Q: What does DFT (r2SCAN) give for a neutral missing Zn atom (VZn) (site 2 of 2) in NbPt₁₂Zn₃ (space group No. 123) (32-atom cell, from the pure elements)?
A: The ΔEf is 2.21 eV.